DFT results

- HfTa4Ru5 (space group P4/mmm, No. 123): r2SCAN meta-GGA zz component of the Hf electric-field-gradient tensor in its principal axis system -3.73 ×10²¹ V/m², (Vxx − Vyy)/Vzz at the Hf site 0.00, size of the Hf NMR quadrupolar coupling CQ 304 MHz, highest Hf NQR frequency 65.1 MHz
- BaMgAu2Ga2 (space group P-3m1, No. 164): r2SCAN meta-GGA zz component of the Ba electric-field-gradient tensor in its principal axis system -7.88 ×10²¹ V/m², (Vxx − Vyy)/Vzz at the Ba site 0.00, size of the Ba NMR quadrupolar coupling CQ 45.0 MHz, highest Ba NQR frequency 22.5 MHz, zz component of the Mg electric-field-gradient tensor in its principal axis system 0.86 ×10²¹ V/m², (Vxx − Vyy)/Vzz at the Mg site 0.00